Computed values

compound	symmetry	system	expt.	functional	remark	VBM depth below vacuum [eV]
FeBi2F8	C2/m	(010) surface, 7.3 Å film	-	DFT-r2SCAN	-	4.1
Al<sub>2</sub>Ga<sub>3</sub>InP<sub>6</sub>(100) slab	C2	film 5.9 angstroms in thickness	-	PBEsol+D3(BJ)	-	5.6
ZnCu<sub>2</sub>SiSSe<sub>3</sub>(010) slab	Cm	film 3.8 angstroms in thickness	-	DFT-HSE06	-	6.1
B3P2As	P3m1	(11-20) surface, 9.8 Å film	-	DFT-HSE06	-	5.9
Ge3C2	Imm2	(110) surface, 8.1 Å film	-	DFT-HSE06	-	4.9
Na2Li2PbSb2	-	(10-11) film, about 8 Å thick (on the ordered crystal's own axes)	-	WC	-	3.5
SrHSBr(11-20) slab	P6<sub>3</sub>mc	film 11.7 angstroms in thickness	-	DFT (LDA)	-	6.0
Li2InSbSe4	I-4m2	(100) surface, 8.4 Å film	-	DFT-HSE06	doubtful: this k-mesh is coarse for a metal	4.9
PbSnSSe	R-3m	(10-10) surface, 3.6 Å film	-	WC	-	4.5
MgCd4Se2Te3	R3m	(11-20) surface, 4.5 Å film	-	DFT-HSE06	-	6.2
ZnO(001) slab	Pnma	film 10.4 angstroms in thickness	ZnO (P63mc): ionisation energy = 7.3 eV (n-type, photoelectric emission)	r2SCAN+D3(BJ)	-	5.5
Cs2NaMnH6	P-3m1	(11-20) surface, 6.2 Å film	-	DFT-r2SCAN	-	1.7
Pb<sub>2</sub>SrF<sub>6</sub>(001) slab	Immm	film 12.4 angstroms in thickness	-	DFT (LDA)	-	6.3
BiMnCuSe<sub>3</sub>(100) slab	P2<sub>1</sub>/m	film 15.1 angstroms in thickness	-	DFT-r2SCAN	not the ground state	4.5
ordered Mg<sub>0.2</sub>Cd<sub>0.8</sub>Se	-	(010) slab, film thickness ~9 Å, {110}-oriented with respect to the parent cubic axes, Te in place of the outermost Se	-	PBEsol+D3	-	5.3
CdPb<sub>4</sub>S<sub>3</sub>Se<sub>2</sub>(11-20) slab	R3m	film 6.2 angstroms in thickness	-	DFT-PBEsol	doubtful: the cell's symmetry or starting geometry may have kept it from a lower structure	4.7